With GGA-PBEsol, we obtain for the (001) surface of LaRhAl2 in Cmcm (10.9 Å film) a density of states within about 0.2 eV of the Fermi level of 0.648 states/eV per atom.